formula & case & functional & remark & 298 K enthalpy referenced to the isolated reactants [kJ mol⁻¹] \\
\hline
encounter complex of SiCl3(CH2CH2CH3) and Si(NH2)(OSiH3)3 on the gas-phase pathway to Si(OSiH3)3(NHSiCl2(CH2CH2CH3)) and HCl & singlet; second reactant: a molecular model of an amino group on oxide; surface modeled: silicon oxynitride & ωB97M-V//ωB97X-D3(BJ) & not checked against measurements & -24.3 \\
the reactant complex of the gas-phase protolysis RhCl(CO)2 + HN(CH3)2 → Rh(N(CH3)2)(CO)2 + HCl & singlet & PBE0-D3(BJ)//ωB97X-D3(BJ) & not checked against measurements & -169.1 \\